Computed values

1. SiO2-covered 4H-SiC(1-100), C atom (bonded to 1 C at 1.46 Å and 3 Si at 1.89 to 1.91 Å; bonded to the added C; 0.3 Å into the 4H-SiC from the interface) at interstitial C (charge -1; spin moment 1 μB; 1.1 Å into the amorphous SiO2 from the interface) in a stack: DFT-HSE06 (remark: one small model of the interface; includes a wider rearrangement of the stack; atoms move off their sites) IAO partial charge on C in the ground state -0.85 e